First-principles data

DFT-LDA run on ordered CdSe₀.₅Te₀.₅ in P3m1 finished: compression modulus = 49 GPa
DFT (PBEsol) run on ordered YSc₀.₅In₀.₂₅Ga₀.₂₅N₂ in Cm, biaxially strained by -1.2% in the (001) plane finished: calculated smallest direct gap = 0.764 eV
DFT (PBE) run on Ga₂GeSiO₇ in Cm (remark: doubtful: it relaxed to a cell whose proportions differ from the given one's by over 8%) finished: m_e* = 0.31 m₀
DFT-LDA run on VSe₂, 2D sheet finished: calculated bandgap = 0.00 eV
r2SCAN+D3(BJ) run on ordered Mg₀.₅Zn₀.₅Cl₂ in P4̄m2, uniaxial strain ε = +2% along [110] (remark: doubtful) finished: unit-cell parameter c = 10.36 Å
DFT (PBE) run on GaAlNP in R3m, at 5 GPa (remark: without LO-TO splitting) finished: highest-frequency Γ mode without LO–TO splitting = 679 cm^-1
DFT (PBE) run on MgO in Pm3̄n finished: total energy with respect to the NaCl-type structure = 132.3 meV atom⁻¹
DFT (PBEsol) run on Mg₂PI in P3m1 finished: min. optical phonon freq. at Γ (imag. as negative) = 50.92 cm^-1
DFT (PBEsol) run on TiSeTe, 2D sheet, same cell size and shape as ZrSeTe finished: density of states N(E) averaged over approximately E_F ± 0.2 eV = 0.245 states/eV per atom
DFT (PBEsol) run on Au₄InBi in R3, -4.5% (0001) biaxial strain, out-of-plane dimension fixed finished: average distance from each atom to its closest neighbor = 2.792 Å, shortest bond length from Au to its first coordination sphere = 2.747 Å, first-shell Au bond distance (max.) = 3.569 Å
PET-OMat-S (machine-learned potential) run on ErScC₄ in Pmmm (remark: without LO-TO splitting) finished: highest-frequency Γ mode without LO–TO splitting = 945 cm^-1
PET-OMat-S (machine-learned potential) run on Sc₅GaN₆ in C2/m (remark: without LO-TO splitting) finished: highest-frequency Γ mode without LO–TO splitting = 649 cm^-1
PET-OMat-S (machine-learned potential) run on ordered In₀.₃₇₅Ga₀.₃₇₅Al₀.₂₅P in P3m1 (remark: without LO-TO splitting) finished: highest-frequency Γ mode without LO–TO splitting = 438 cm^-1
DFT (PBE) run on CaOsS₃ in Pnma finished: mean atomic volume = 18.7 Å^3/atom
DFT (PBEsol) run on rutile HfO2 in P42/mnm finished: volumetric mass density = 9.444 g/cm³, average distance from each atom to its closest neighbor = 2.076 Å, a-axis lattice constant = 4.811 Å, unit-cell parameter c = 3.198 Å, average distance from the Hf site to its 6 nearest neighbors = 2.077 Å; vs observed: HfO2 (phase not stated): density = 10.2 g/cm³
DFT-LDA run on Ag₃Y₂In₃ in P6̄m2 finished: density of states N(E) averaged over approximately E_F ± 0.2 eV = 0.535 states/eV per atom
rev-vdW-DF2 run on TiPtSe₄ in P3̄m1, biaxially strained by +2% in the (0001) plane finished: a-axis lattice constant = 3.732 Å, unit-cell parameter c = 10.91 Å, volumetric mass density = 7.054 g/cm³, average distance from each atom to its closest neighbor = 2.565 Å, shortest bond length from Se to its first coordination sphere = 2.525 Å, first-shell Se bond distance (max.) = 2.604 Å
TPSS run on GeSc₂Te₄ in Cmme (remark: doubtful: it includes the strain energy of another functional's geometry) finished: total energy with respect to the I4̄m2-ordered phase = 8.477 meV atom⁻¹
DFT (PBE) run on ordered AlAs₀.₅Sb₀.₅ in P4̄m2, biaxially strained by -2% in the (001) plane finished: min. optical phonon freq. at Γ (imag. as negative) = 75.64 cm^-1
DFT (PBE) run on Sc2AgCuCl8 in P-4 finished: harmonic average of the effective mass of holes over crystal directions = 5.545 m₀
DFT (r2SCAN) run on PdPtSi₂ in Pmn2₁, +3% (001) biaxial strain, out-of-plane dimension fixed finished: average distance from each atom to its closest neighbor = 2.443 Å, shortest bond length from Pd to its first coordination sphere = 2.428 Å, first-shell Pd bond distance (max.) = 2.982 Å
DFT (PBE) run on Sn₇Si₅ in P3m1 finished: density of states N(E) averaged over approximately E_F ± 0.4 eV = 0.134 states/eV per atom
DFT (PBE) run on Al₃Sb₂As in I4̄m2 (remark: doubtful) finished: static k value = 13.7
DFT (PBE) run on Er3Co2Si2 in Pbcm finished: a-axis lattice constant = 5.485 Å, b-axis lattice constant = 7.544 Å, unit-cell parameter c = 12.47 Å
DFT (PBE) run on MgZn2SSe2 in P-3m1 finished: G_Hill = 36.37 GPa, Young's modulus (Voigt–Reuss–Hill average) = 93.25 GPa, elastic stiffness c11 = 122.1 GPa, elastic stiffness c12 = 51.17 GPa, elastic stiffness c13 = 41.25 GPa, elastic stiffness c33 = 130.3 GPa
SevenNet-0 (machine-learned potential) run on K₄SnTe₄ in P4̄3m finished: compression modulus = 9 GPa
DFT (PBE) run on O3-NaCoO₂ in R3̄m, at 5 GPa finished: relative volume change = -3.331 %
PET-OMat-S (machine-learned potential) run on LuNi₂B₂C in I4/mmm, biaxially strained by -1% in the (110) plane finished: mean atomic volume = 10.4 Å^3/atom
vdW-DF-cx run on La2RuAlO6 in P4/mmm finished: density of states N(E) averaged over approximately E_F ± 0.2 eV = 0.284 states/eV per atom
DFT (PBEsol) run on TlCu₃O₂ in R3̄m finished: volumetric mass density = 7.214 g/cm³, average distance from each atom to its closest neighbor = 1.964 Å, a-axis lattice constant = 5.824 Å
MACE-MPA-0 (machine-learned potential) run on FeCo₃ in P4/mmm, biaxially strained by +2% in the (001) plane (remark: doubtful: it relaxed to a cell whose proportions differ from the given one's by over 8%) finished: mean atomic volume = 11.4 Å^3/atom
DFT-LDA run on Na2Zn3Te4 in P-43m finished: m_e* = 0.09 m₀